Computed values

Sb_2 on unpassivated Ge(100) p(2×2) (buckled-dimer reconstruction), lowest-energy 3D or upright configuration by r²SCAN+rVV10 => minimum Sb-Sb interatomic distance in the cluster 2.52 Å, shortest interatomic distance to Ge in the surface 2.74 Å, overall charge state of the cluster from Bader charge analysis 0.00 e, total Hirshfeld spin moment of the cluster 0.0 Bohr magnetons, adhesion energy relative to the free cluster frozen in its supported geometry (positive = bound) 0.97 eV
1T-HfS2-monolayer-supported Sb6 cluster, lowest-energy structure lying parallel to the surface by r²SCAN+rVV10 (remark: the flat form isn't level) => minimum Sb-Sb interatomic distance in the cluster 2.70 Å, shortest interatomic distance to S in the surface 2.66 Å, overall charge state of the cluster from Bader charge analysis 0.77 e, total Hirshfeld spin moment of the cluster 0.8 Bohr magnetons, adhesion energy relative to the free cluster frozen in its supported geometry (positive = bound) 1.57 eV
a 5-atom Sb cluster on bare CoSi2(111), ending in a Si-Co-Si trilayer, lowest heaped or upright form by r²SCAN+rVV10 => minimum Sb-Sb interatomic distance in the cluster 2.88 Å, shortest interatomic distance to Co in the surface 2.57 Å, overall charge state of the cluster from Bader charge analysis 0.38 e, total Hirshfeld spin moment of the cluster 0.0 Bohr magnetons, adhesion energy relative to the free cluster frozen in its supported geometry (positive = bound) 10.03 eV
a 5-atom Sb cluster on hydroxylated α-Al2O3(0001), with 15.3 bridging OH per nm², lowest heaped or upright form by r²SCAN+rVV10 => minimum Sb-Sb interatomic distance in the cluster 2.83 Å, shortest interatomic distance to H in the surface 2.91 Å, overall charge state of the cluster from Bader charge analysis 0.07 e, total Hirshfeld spin moment of the cluster 1.0 Bohr magnetons, adhesion energy relative to the free cluster frozen in its supported geometry (positive = bound) 0.79 eV
supported Sb5 cluster on low-cristobalite SiO2(101) covered with OSiMe3 at 2.4 groups/nm² and OH at 2.4 groups/nm², lowest-energy 3D or upright configuration by r²SCAN+rVV10 (remark: an atom lies within the surface) => minimum Sb-Sb interatomic distance in the cluster 2.80 Å, shortest interatomic distance to H in the surface 2.98 Å, overall charge state of the cluster from Bader charge analysis 0.10 e, total Hirshfeld spin moment of the cluster 0.9 Bohr magnetons, adhesion energy relative to the free cluster frozen in its supported geometry (positive = bound) 0.65 eV